DFT results

Crystal; System; Functional; Remark; Result
a-HfO2 functionalized with OH at 6.7 groups/nm²; "surface O atom (bonded to H and Hf, and to Al of the adsorbate; level with the adsorbate-free surface's top heavy atom) beside intact adsorbed Al(NMe2)3, adsorbed at a surface density of 0.84 × 10¹⁴ per cm²"; r2SCAN+rVV10; "one small patch, and a learned potential made the glass; at best metastable, as a reacted form is lower"; "interatomic distance between bonded O and H atoms 0.96 Å; interatomic distance between bonded O and Hf atoms 2.21 Å; bond length between surface O and adsorbate Al 1.82 Å"
(101) surface of α-cristobalite SiO2 with a single-silanol density of 4.9 nm⁻²; "surface O atom (bonded to H and Si, and to Mn of the adsorbate; level with the adsorbate-free surface's top heavy atom) beside the adsorbed product of the step O-Mn(EtCp)* + HCOOH → O-Mn(O2CH)* + EtCpH (earlier: Mn(EtCp)2 binds at O-H and loses EtCp as EtCpH), adsorbed at a surface density of 0.61 × 10¹⁴ per cm²"; r2SCAN+rVV10; the product may have lower forms; "interatomic distance between bonded O and H atoms 0.97 Å; interatomic distance between bonded O and Si atoms 1.65 Å; bond length between surface O and adsorbate Mn 2.40 Å"
surface-fluorinated bixbyite Y2O3(111) (3.1 F_br/nm²); "surface O atom (bonded to H and 3 Y; 0.7 Å below the adsorbate-free surface's top heavy atom) beside reacted hexafluoroacetylacetone (enol) (split into C5HF6O2 (on Y) and H (on O)), adsorbed at a surface density of 0.52 × 10¹⁴ per cm²"; r2SCAN+rVV10; other products may be lower; "interatomic distance between bonded O and H atoms 0.96 Å; min. O-Y bond distance 2.33 Å; maximum O–Y bond length 2.48 Å"
hexagonal La2O3(0001) hydroxylated to 10.0 OH groups/nm²; "surface O atom (bonded to H and 2 La, and to Al of the adsorbate; 0.2 Å above the adsorbate-free surface's top heavy atom) beside the adsorbed product of the step O-H* + AlCl3 → O-AlCl2* + HCl, adsorbed at a surface density of 0.83 × 10¹⁴ per cm²"; r2SCAN+rVV10; "one of several forms of this termination; the surface is metastable, as it has a lower form; the product may have lower forms"; "interatomic distance between bonded O and H atoms 0.96 Å; min. O-La bond distance 2.64 Å; maximum O–La bond length 2.83 Å; bond length between surface O and adsorbate Al 1.79 Å"